scalar-relativistic ωB97M-V run on isolated B⁰–B⁰ atom pair, pair energy minus the sum of the isolated-atom energies, lowest state found (remark: not checked against measurements) finished: pair interaction energy at an interatomic distance of 0.25 Å = 444.4 eV, pair interaction energy at an interatomic distance of 0.3 Å = 297.5 eV, pair interaction energy at an interatomic distance of 0.35 Å = 206.3 eV, pair interaction energy at an interatomic distance of 0.4 Å = 148.0 eV, pair interaction energy at an interatomic distance of 0.45 Å = 109.6 eV, pair interaction energy at an interatomic distance of 0.5 Å = 83.55 eV
scalar-relativistic PBE0 run on isolated Na⁰–Na⁰ atom pair, pair energy minus the sum of the isolated-atom energies, lowest state found (remark: not checked against measurements) finished: pair interaction energy at an interatomic distance of 2.4 Å = -0.294 eV, pair interaction energy at an interatomic distance of 2.6 Å = -0.509 eV
scalar-relativistic MP2 run on isolated Ca⁰–Nb⁰ atom pair, pair energy minus the sum of the isolated-atom energies, lowest state found (remark: not checked against measurements) finished: pair interaction energy at an interatomic distance of 1.5 Å = 14.55 eV, pair interaction energy at an interatomic distance of 1.6 Å = 9.315 eV, pair interaction energy at an interatomic distance of 1.8 Å = 3.696 eV
scalar-relativistic CCSD(T) run on isolated Zn⁰–Ru⁰ atom pair, pair energy minus the sum of the isolated-atom energies, lowest state found (remark: not checked against measurements) finished: pair interaction energy at an interatomic distance of 1.3 Å = 34.82 eV, pair interaction energy at an interatomic distance of 1.4 Å = 22.63 eV, pair interaction energy at an interatomic distance of 1.5 Å = 14.52 eV, pair interaction energy at an interatomic distance of 1.6 Å = 8.994 eV, pair interaction energy at an interatomic distance of 1.8 Å = 3.103 eV, pair interaction energy at an interatomic distance of 2 Å = 0.738 eV
scalar-relativistic CCSD(T) run on isolated H⁰–Cu⁰ atom pair, pair energy minus the sum of the isolated-atom energies, lowest state found (remark: not checked against measurements) finished: pair interaction energy at an interatomic distance of 1.2 Å = -2.087 eV
scalar-relativistic ωB97M-V run on isolated Ti⁰–Ir⁰ atom pair, pair energy minus the sum of the isolated-atom energies, lowest state found (remark: not checked against measurements) finished: pair interaction energy at an interatomic distance of 0.7 Å = 679.6 eV, pair interaction energy at an interatomic distance of 0.8 Å = 386.5 eV, pair interaction energy at an interatomic distance of 0.9 Å = 224.8 eV
scalar-relativistic r²SCAN run on isolated Li⁰–O⁰ atom pair, pair energy minus the sum of the isolated-atom energies, lowest state found (remark: not checked against measurements) finished: pair interaction energy at an interatomic distance of 0.6 Å = 40.20 eV, pair interaction energy at an interatomic distance of 0.7 Å = 26.36 eV, pair interaction energy at an interatomic distance of 0.8 Å = 16.43 eV, pair interaction energy at an interatomic distance of 0.9 Å = 8.958 eV, pair interaction energy at an interatomic distance of 1 Å = 3.904 eV, pair interaction energy at an interatomic distance of 1.1 Å = 0.680 eV
scalar-relativistic PBE0 run on isolated F⁰–Au⁰ atom pair, pair energy minus the sum of the isolated-atom energies, lowest state found (remark: not checked against measurements) finished: pair interaction energy at an interatomic distance of 0.6 Å = 585.0 eV, pair interaction energy at an interatomic distance of 0.7 Å = 333.8 eV, pair interaction energy at an interatomic distance of 0.8 Å = 198.0 eV, pair interaction energy at an interatomic distance of 0.9 Å = 119.6 eV, pair interaction energy at an interatomic distance of 1 Å = 71.96 eV, pair interaction energy at an interatomic distance of 1.1 Å = 42.26 eV
scalar-relativistic PBE0 run on isolated Br⁰–Y⁰ atom pair, pair energy minus the sum of the isolated-atom energies, lowest state found (remark: not checked against measurements) finished: pair interaction energy at an interatomic distance of 1.3 Å = 56.20 eV, pair interaction energy at an interatomic distance of 1.4 Å = 37.93 eV, pair interaction energy at an interatomic distance of 1.5 Å = 24.48 eV, pair interaction energy at an interatomic distance of 1.6 Å = 15.14 eV, pair interaction energy at an interatomic distance of 1.8 Å = 4.049 eV, pair interaction energy at an interatomic distance of 2 Å = -1.288 eV
scalar-relativistic MP2 run on isolated Ne⁰–Ag⁰ atom pair, pair energy minus the sum of the isolated-atom energies, lowest state found (remark: not checked against measurements) finished: pair interaction energy at an interatomic distance of 0.2 Å = 8729.6 eV, pair interaction energy at an interatomic distance of 0.25 Å = 5370.5 eV, pair interaction energy at an interatomic distance of 0.3 Å = 3510.7 eV, pair interaction energy at an interatomic distance of 0.35 Å = 2426.4 eV, pair interaction energy at an interatomic distance of 0.4 Å = 1747.3 eV, pair interaction energy at an interatomic distance of 0.45 Å = 1274.3 eV
scalar-relativistic Hartree-Fock run on isolated F⁰–Sr⁰ atom pair, pair energy minus the sum of the isolated-atom energies, lowest state found (remark: not checked against measurements) finished: pair interaction energy at an interatomic distance of 0.45 Å = 966.5 eV, pair interaction energy at an interatomic distance of 0.5 Å = 723.5 eV, pair interaction energy at an interatomic distance of 0.6 Å = 422.8 eV, pair interaction energy at an interatomic distance of 0.7 Å = 246.9 eV, pair interaction energy at an interatomic distance of 0.8 Å = 143.6 eV, pair interaction energy at an interatomic distance of 0.9 Å = 85.08 eV
scalar-relativistic ωB97M-V run on isolated Be⁰–Fe⁰ atom pair, pair energy minus the sum of the isolated-atom energies, lowest state found (remark: not checked against measurements) finished: pair interaction energy at an interatomic distance of 0.35 Å = 618.7 eV, pair interaction energy at an interatomic distance of 0.4 Å = 438.7 eV, pair interaction energy at an interatomic distance of 0.45 Å = 321.6 eV, pair interaction energy at an interatomic distance of 0.5 Å = 240.8 eV, pair interaction energy at an interatomic distance of 0.6 Å = 137.3 eV, pair interaction energy at an interatomic distance of 0.7 Å = 78.21 eV
scalar-relativistic MP2 run on isolated Sc⁰–Ni⁰ atom pair, pair energy minus the sum of the isolated-atom energies, lowest state found (remark: not checked against measurements; far from CCSD(T), as second order isn't enough) finished: pair interaction energy at an interatomic distance of 1.2 Å = 16.40 eV, pair interaction energy at an interatomic distance of 1.3 Å = 6.709 eV, pair interaction energy at an interatomic distance of 1.4 Å = 0.962 eV, pair interaction energy at an interatomic distance of 1.5 Å = -2.267 eV, pair interaction energy at an interatomic distance of 1.6 Å = -4.001 eV, pair interaction energy at an interatomic distance of 1.8 Å = -5.584 eV
scalar-relativistic LDA run on isolated Al⁰–Sb⁰ atom pair, pair energy minus the sum of the isolated-atom energies, lowest state found (remark: not checked against measurements) finished: pair interaction energy at an interatomic distance of 1.2 Å = 45.51 eV, pair interaction energy at an interatomic distance of 1.3 Å = 30.31 eV, pair interaction energy at an interatomic distance of 1.4 Å = 20.04 eV, pair interaction energy at an interatomic distance of 1.5 Å = 12.88 eV, pair interaction energy at an interatomic distance of 1.6 Å = 7.824 eV, pair interaction energy at an interatomic distance of 1.8 Å = 1.779 eV
scalar-relativistic PBE0 run on isolated S⁰–Au⁰ atom pair, pair energy minus the sum of the isolated-atom energies, lowest state found (remark: not checked against measurements) finished: pair interaction energy at an interatomic distance of 0.3 Å = 7413.1 eV, pair interaction energy at an interatomic distance of 0.35 Å = 4984.0 eV, pair interaction energy at an interatomic distance of 0.4 Å = 3461.2 eV, pair interaction energy at an interatomic distance of 0.45 Å = 2452.2 eV, pair interaction energy at an interatomic distance of 0.5 Å = 1774.4 eV, pair interaction energy at an interatomic distance of 0.6 Å = 991.9 eV
scalar-relativistic Hartree-Fock run on isolated Cr⁰–Cu⁰ atom pair, pair energy minus the sum of the isolated-atom energies, lowest state found (remark: not checked against measurements) finished: pair interaction energy at an interatomic distance of 0.6 Å = 595.1 eV, pair interaction energy at an interatomic distance of 0.7 Å = 334.4 eV, pair interaction energy at an interatomic distance of 0.8 Å = 200.4 eV, pair interaction energy at an interatomic distance of 0.9 Å = 125.1 eV, pair interaction energy at an interatomic distance of 1 Å = 80.01 eV, pair interaction energy at an interatomic distance of 1.1 Å = 52.41 eV
scalar-relativistic Hartree-Fock run on isolated Kr⁰–In⁰ atom pair, pair energy minus the sum of the isolated-atom energies, lowest state found (remark: not checked against measurements) finished: pair interaction energy at an interatomic distance of 0.7 Å = 894.1 eV, pair interaction energy at an interatomic distance of 0.8 Å = 549.3 eV, pair interaction energy at an interatomic distance of 0.9 Å = 338.5 eV, pair interaction energy at an interatomic distance of 1 Å = 214.5 eV, pair interaction energy at an interatomic distance of 1.1 Å = 140.8 eV, pair interaction energy at an interatomic distance of 1.2 Å = 95.28 eV
scalar-relativistic ωB97M-V run on isolated Cl⁰–Cr⁰ atom pair, pair energy minus the sum of the isolated-atom energies, lowest state found (remark: not checked against measurements) finished: pair interaction energy at an interatomic distance of 0.2 Å = 7853.9 eV, pair interaction energy at an interatomic distance of 0.25 Å = 5007.2 eV, pair interaction energy at an interatomic distance of 0.3 Å = 3283.6 eV, pair interaction energy at an interatomic distance of 0.35 Å = 2239.5 eV, pair interaction energy at an interatomic distance of 0.4 Å = 1576.2 eV, pair interaction energy at an interatomic distance of 0.45 Å = 1137.4 eV
scalar-relativistic MP2 run on isolated Tc⁰–Hg⁰ atom pair, pair energy minus the sum of the isolated-atom energies, lowest state found (remark: not checked against measurements) finished: pair interaction energy at an interatomic distance of 0.4 Å = 7829.6 eV, pair interaction energy at an interatomic distance of 1 Å = 275.7 eV, pair interaction energy at an interatomic distance of 1.1 Å = 175.8 eV, pair interaction energy at an interatomic distance of 1.2 Å = 114.7 eV, pair interaction energy at an interatomic distance of 1.3 Å = 76.16 eV, pair interaction energy at an interatomic distance of 1.4 Å = 51.23 eV
scalar-relativistic CCSD(T) run on isolated Sr⁰–La⁰ atom pair, pair energy minus the sum of the isolated-atom energies, lowest state found (remark: not checked against measurements) finished: pair interaction energy at an interatomic distance of 1.6 Å = 32.81 eV, pair interaction energy at an interatomic distance of 1.8 Å = 16.60 eV, pair interaction energy at an interatomic distance of 2 Å = 8.369 eV, pair interaction energy at an interatomic distance of 2.2 Å = 4.269 eV
scalar-relativistic Hartree-Fock run on isolated Zr⁰–Zr⁰ atom pair, pair energy minus the sum of the isolated-atom energies, lowest state found (remark: not checked against measurements; the basis may hold a barely bound electron too tightly) finished: pair interaction energy at an interatomic distance of 0.35 Å = 6605.7 eV
scalar-relativistic ωB97M-V run on isolated Se⁰–Re⁰ atom pair, pair energy minus the sum of the isolated-atom energies, lowest state found (remark: not checked against measurements) finished: pair interaction energy at an interatomic distance of 0.8 Å = 517.9 eV, pair interaction energy at an interatomic distance of 0.9 Å = 318.6 eV
scalar-relativistic MP2 run on isolated Zn⁰–Cs⁰ atom pair, pair energy minus the sum of the isolated-atom energies, lowest state found (remark: not checked against measurements) finished: pair interaction energy at an interatomic distance of 2.8 Å = 0.877 eV, pair interaction energy at an interatomic distance of 3 Å = 0.506 eV, pair interaction energy at an interatomic distance of 3.25 Å = 0.234 eV, pair interaction energy at an interatomic distance of 3.5 Å = 0.090 eV, pair interaction energy at an interatomic distance of 3.75 Å = 0.019 eV
scalar-relativistic PBE0 run on isolated Cu⁰–Br⁰ atom pair, pair energy minus the sum of the isolated-atom energies, lowest state found (remark: not checked against measurements) finished: pair interaction energy at an interatomic distance of 0.25 Å = 10326.1 eV, pair interaction energy at an interatomic distance of 0.3 Å = 6811.5 eV, pair interaction energy at an interatomic distance of 0.35 Å = 4491.9 eV, pair interaction energy at an interatomic distance of 0.4 Å = 3087.2 eV, pair interaction energy at an interatomic distance of 0.45 Å = 2212.4 eV, pair interaction energy at an interatomic distance of 0.5 Å = 1616.4 eV